monoclinic HfO2 (space group P21/c), C on O's site next to Ti on Hf's site, charge +2, on the O site with 3 Hf at 2.04 to 2.14 Å
functional: r2SCAN meta-GGA
net Bader charge of one hafnium atom located 2.9 Å from the centre of the defect: 2.59 e
net Bader charge of one oxygen atom located 3.1 Å from the centre of the defect: -1.30 e
net Bader charge of one oxygen atom located 3.2 Å from the centre of the defect: -1.33 e
net Bader charge of one hafnium atom located 3.2 Å from the centre of the defect: 2.64 e
net Bader charge of one oxygen atom located 3.3 Å from the centre of the defect: -1.33 e
net Bader charge of one hafnium atom located 3.4 Å from the centre of the defect: 2.67 e